| Compound | System | Method | Remark | Result |
|---|---|---|---|---|
| C diffusion along the coincidence interface of Ru(0001) with N-terminated wurtzite AlN(000-1) | matched at 4:3 surface cells, rotated by 30°, AlN strained by 0.5% and 0.5% | GGA-PBEsol | the same calculation in r2SCAN missed its lab check; an idealized interface | migration barrier of the interstitial C (along [2-1-10]) 1.68 eV; migration barrier of the interstitial C (along [01-10]) 1.68 eV |
| C diffusion along the coincidence interface of Cu(111) with C-terminated 3C-SiC(-1-1-1) | matched at 13:9 surface cells, rotated by 13.9°, SiC strained by -1.4% and -1.4% | GGA-PBEsol | the same calculation in r2SCAN missed its lab check; an idealized interface | migration barrier of the interstitial C (along [-101]) 1.15 eV; migration barrier of the interstitial C (along [1-21]) 1.15 eV |